First-principles data

Within LDA, wurtzite Ga0.75Sc0.25N with In on 4.17% of the cation sites (stress-free, one quasi-random Ga34Sc12In2N48 cell, uniform polarization reversal through the layered hexagonal structure) (remark: not checked against measurements) is found to have a polarization switching barrier of 250.8 meV per formula unit, an energy of the switched state relative to the initial state, with the dopant sites unchanged of 3.6 meV per formula unit and a P_s = ΔP/2 along the c axis of 122.8 μC/cm2.